DFT results

Co$_2$RhNi$_2$Al$_5$ intermetallic [#38], -1% equibiaxial strain in (010)
functional: PET-OMat-S (machine-learned potential)
V/N: 12 Å³ per atom

ilmenite-type ZnSiO$_3$, +1% equibiaxial strain in (10$\bar{1}$0)
functional: HSE
electron effective mass: 0.36 m0